| crystal | space group | functional | remark | net magnetic moment μ [μB per atom] | experimental value |
|---|---|---|---|---|---|
| Ca₃Cr₂Si₃O₁₂ | Ia3̄d, #230 | HSEsol | in its own antiferromagnetic order | 0.00 | - |
| TiBr₂ | P3̄m1, #164 | rVV10 | in its own antiferromagnetic order | 0.00 | - |
| BiCu3O2(SeO3)2Cl | Pmmn | revPBE+D3 | in its own antiferromagnetic order | 0.00 | - |
| CrF3 | R-3c | LAK | in its own antiferromagnetic order | 0.00 | - |
| Pd2Si | P-62m | r2SCAN+D3 | - | 0.00 | - |
| half-Heusler MnNiSb | - | vdW-DF2 | - | 1.34 | saturation moment per atom 1.34 μB (C1b) |
| corundum-type Ti₂O₃ | - | vdW-DF3-opt2 | - | 0.00 | - |
| LiEuPSe₄ | Ama2, #40 | revPBE | in its own antiferromagnetic order | 0.00 | - |
| Ba₄Ru₃O₁₀ | Cmce, #64 | r2SCAN+D3 | in its own antiferromagnetic order | 0.00 | - |
| A15 Ti₃Au | - | revPBE+D3 | - | 0.00 | - |
| Yb₂CdS₄ | Fd3̄m, #227 | rVV10 | in its own antiferromagnetic order | 0.00 | - |
| K₂Mn(SO₄)₂·2H₂O | P1̄, #2 | r2SCAN | in its own antiferromagnetic order | 0.00 | - |
| Eu₃S₄ | I4̄3d, #220 | BLYP | - | 2.71 | - |
| tetragonal EuVO₄ | I4₁/amd, #141 | BEEF-vdW | - | 1.00 | - |
| C14 Laves phase NbFe2 | P63/mmc | r2SCAN | - | 1.48 | - |
| MoI₂ | Cmce, #64 | optB86b-vdW | - | 0.00 | - |
| Ba2GdInTe5 | Cmc21 | HSE06 | - | 0.78 | - |
| WAl₄ | Cm, #8 | r2SCAN0 | - | 0.04 | - |
| rhombohedral BiFeO₃ | - | PBE+D3 | in its own antiferromagnetic order | 0.00 | BiFeO3 (perovskite): saturation moment per atom 0.01 μB (in a saturating field, 5 K, weak ferromagnetism of canted antiferromagnet, epitaxial film, SQUID magnetometry) |
| Li3NiCoMnO6 | C2 | r2SCAN+D4 | in its own antiferromagnetic order | 0.00 | - |
| Co4Nb2O9 | P-3c1 | PBEsol | in its own antiferromagnetic order | 0.00 | - |
| Mn₃Ta₂O₈ | I4₁/a, #88 | B3LYP | in its own antiferromagnetic order | 0.00 | - |
| MnPSe₃ | R3̄, #148 | r2SCAN | in its own antiferromagnetic order | 0.00 | - |
| fcc Pd | - | LDA | - | 0.00 | - |
| IrO₂ | P4₂/mnm, #136 | PBE0 | - | 0.08 | - |
| CsCl-type RuAl | - | vdW-DF3-opt2 | - | 0.00 | - |
| CaCu5-type LaNi5 | P6/mmm | BLYP | - | 0.24 | - |
| sursassite (Mn₂Al₃Si₃O₁₁(OH)₃) | - | BEEF-vdW | in its own antiferromagnetic order | 0.00 | - |
| Gd-211 (BaGd₂CuO₅) | - | r2SCAN+rVV10 | in its own antiferromagnetic order | 0.00 | - |
| GdPd | Cmcm, #63 | HSEsol | - | 3.67 | - |
| olivine LiNiPO₄ | - | HSEsol | in its own antiferromagnetic order | 0.00 | - |
| D03 Mn₃Si | - | BEEF-vdW | - | 0.25 | - |